Calculated properties

| Formula | System | Method | Remark | Transition-state energy referenced to the vapour-phase reactant [eV] | ΔETS relative to the clean surface (gas-phase reference for both) [eV] |
|---|---|---|---|---|---|
| the reaction Ru(CH2CHCHCH2)(PhEt)* → Ru(CH2CHCHCH)(PhEt)* + H* on Ru(0001) precovered with 10.1 H per nm² | 1.59 nm² cell, PhEt: ethylbenzene | r²SCAN+rVV10//rev-vdW-DF2 | the same calculation in rev-vdW-DF2 missed its lab check on clean surfaces' barriers; the search may have missed a lower arrangement of the layer | -2.63 | 0.93 |